DFT results

tausonite (SrTiO₃), In-on-Ti substitution (In_Ti) | r2SCAN | Bader charge of the In atom in charge state +1: 1.97 e